Calculated properties

| Formula | Symmetry | Method | G_VRH [GPa] | Young's modulus (Voigt–Reuss–Hill average) [GPa] | Elastic tensor component C11 [GPa] | Elastic tensor component C12 [GPa] | Elastic tensor component C13 [GPa] | Elastic tensor component C33 [GPa] |
|---|---|---|---|---|---|---|---|---|
| MgPb2Sn2S5 | R3m | PET-OMAD-S (machine-learned potential) | 29.51 | 75.89 | 89.73 | 34.87 | 47.84 | 92.95 |